We ran GGA-PBE on Pt5InPb (space group P4/mmm, tetragonal) and found that its density of states within about 0.4 eV of the Fermi level is 0.492 states/eV per atom. When AlIn3 (space group I4/mmm) is calculated with GGA-PBEsol, the density of states within about 0.4 eV of the Fermi level is 0.426 states/eV per atom, the highest zone-centre vibration of the computed cell is 153.1 cm⁻¹, the Drude plasma energy (mean over directions) is 10.77 eV, the Drude plasma energy (in the basal plane) is 10.88 eV, the Drude plasma energy (along c) is 10.56 eV and the resistivity times mean free path, ρλ (mean over directions) is 6.589 10⁻¹⁶ Ω m². When Ti5VN6 (space group C2/m, monoclinic) is calculated with r²SCAN+rVV10, the density of states within about 0.4 eV of the Fermi level is 0.461 states/eV per atom. We ran LDA on a nitrogen atom occupying a carbon lattice site (NC) (site 5 of 6) in TaTi2Si3C6 (space group P3m1, trigonal) (4.17% N doping) (remark: doubtful) and found that its density of states within about 0.4 eV of the Fermi level is 0.172 states/eV per atom. When AgIn (space group P-6m2, hexagonal) is calculated with GGA-PBE, the density of states within about 0.4 eV of the Fermi level is 0.319 states/eV per atom. When a neutral S-on-Pt antisite (site 2 of 2) in Pt3S2Se4 (space group C2/m) (27-atom cell) is calculated with PBE+D3(BJ), the density of states within about 0.4 eV of the Fermi level is 0.242 states/eV per atom. When a carbon atom occupying a nitrogen lattice site (CN) (site 4 of 6) in Al3B4N6P (space group Imm2, orthorhombic) (8.33% C doping) is calculated with PBE+D4, the density of states within about 0.4 eV of the Fermi level is 0.096 states/eV per atom. When Ag2CuSn (space group Pmn21) is calculated with r²SCAN, the density of states within about 0.4 eV of the Fermi level is 0.248 states/eV per atom. When NiAuIn2 (space group C2/m, monoclinic) is calculated with GGA-PBE, the density of states within about 0.4 eV of the Fermi level is 0.409 states/eV per atom. When Zr substituting for V in Hf2V2GeSi (space group P4mm) (1 in 8) is calculated with GGA-PBE, the density of states within about 0.4 eV of the Fermi level is 0.487 states/eV per atom. We ran r²SCAN on Sc4AlRu3 (space group Im-3m, cubic) and found that its density of states within about 0.4 eV of the Fermi level is 0.588 states/eV per atom, its shear modulus (Hill average) is 61.07 GPa, its Young's modulus (Hill average) is 159.1 GPa, its energy of mixing from ScRu and ScAl in the Pm-3m structure is -23.42 meV/atom, its Poisson's ratio (Hill average) is 0.302 and its longitudinal speed of sound in a polycrystal is 5.873 km/s. We ran GGA-PBE on a titanium atom occupying a scandium lattice site (TiSc) in ScHf3 (space group P63/mmc, hexagonal) (1 out of 6) and found that its density of states within about 0.4 eV of the Fermi level is 0.913 states/eV per atom. When Au3In2GaSb2 (space group Pmm2) is calculated with GGA-PBEsol, the density of states within about 0.4 eV of the Fermi level is 0.398 states/eV per atom. When a mercury atom occupying an indium lattice site (HgIn) (site 2 of 2) in CuIn2Al3O8 (space group P1, triclinic) (1 out of 4) is calculated with GGA-PBE, the density of states within about 0.4 eV of the Fermi level is 0.130 states/eV per atom, the spin polarisation near the Fermi level is -84.90 %, the net spin moment of the cell is 1.016 μB and the largest spin moment on one atom is 0.365 μB. When a 2D form of ZrSnS2Te2 is calculated with r²SCAN, the density of states within about 0.4 eV of the Fermi level is 0.257 states/eV per atom. When a cobalt atom occupying a titanium lattice site (CoTi) in TiTaO4 (space group I41md, tetragonal) (1 out of 6) is calculated with GGA-PBE, the density of states within about 0.4 eV of the Fermi level is 0.411 states/eV per atom, the spin polarisation near the Fermi level is 23.02 %, the net spin moment of the cell is 4.702 μB and the largest spin moment on one atom is 1.883 μB. We ran GGA-PBEsol on VNbO4 (space group Imm2) and found that its density of states within about 0.4 eV of the Fermi level is 0.310 states/eV per atom, its spin polarisation near the Fermi level is 65.64 % and its largest spin moment on one atom is 1.538 μB. We ran r²SCAN on a neutral tin-site vacancy (VSn) (next to 3 C) in Sn3Si5C4Ge4 (space group P3m1, trigonal) (48-atom supercell) and found that its density of states within about 0.4 eV of the Fermi level is 0.192 states/eV per atom. When Zr3Tl (space group Pm-3n, cubic) is calculated with GGA-PBE, the density of states within about 0.4 eV of the Fermi level is 0.955 states/eV per atom. We ran GFN1-xTB (tight binding) on W2MoReSe8 (space group Pmm2) (remark: doubtful: it relaxed to a cell whose proportions differ from the given one's by over 8%) and found that its density of states within about 0.4 eV of the Fermi level is 0.246 states/eV per atom. We ran PBE+D3(BJ) on the neutral tellurium self-interstitial (Te_i) in Pt3Se4Te2 (space group P-3m1, trigonal) (36-atom supercell) and found that its density of states within about 0.4 eV of the Fermi level is 0.340 states/eV per atom. When Nb2CN (space group R-3m, rhombohedral) is calculated with GGA-PBEsol, the density of states within about 0.4 eV of the Fermi level is 0.330 states/eV per atom. When MgY2Ge2 (space group P4/mbm, tetragonal) is calculated with GGA-PBEsol, the density of states within about 0.4 eV of the Fermi level is 0.318 states/eV per atom. When Ge4Si3C (space group R3m) is calculated with r²SCAN, the density of states within about 0.4 eV of the Fermi level is 0.079 states/eV per atom.